GGA-PBEsol predicts that Ti2ZrHfO8 [P2] (remark: doubtful: it includes the strain energy of another functional's geometry) has an energy of mixing from HfTiO4 and ZrTiO4 in the P2/c structure of -0.071 meV/atom.